When one impact of a neutral 5 eV H atom on initially clean buckled-dimer Si(100)-p(2×2) with 13.5 F atoms added per nm² (normal incidence, aimed 0.1 Å from the highest Si atom, on a line passing 1.30 Å from an F 0.8 Å above the top and 1.50 Å from an F 0.6 Å above the top, slab at 0 K) is calculated with r²SCAN molecular dynamics (remark: not checked against measurements; one trajectory, not a mean), the kinetic energy of the reflected hydrogen atom is 4.46 eV, the percentage of initial kinetic energy retained by the reflected hydrogen is 89.2 %, the polar emission angle of reflected hydrogen, measured from the target normal is 47 degrees and the angle through which the reflected H projectile is deflected from its original direction is 133 degrees.

We ran r²SCAN molecular dynamics on one impact of a neutral 5 eV H atom on clean W(110) (normal incidence, impact parameter 0.87 Å to a topmost W and 0.84 Å to a second W 2.1 Å below the top, T = 0 K) (remark: not checked against measurements; the error in the total energy is over a tenth of the energy lost; one trajectory, not a mean; leaves out the loss to the electrons, which may be larger) and found that its kinetic energy of the reflected hydrogen atom is 4.82 eV and its percentage of initial kinetic energy retained by the reflected hydrogen is 96.4 %.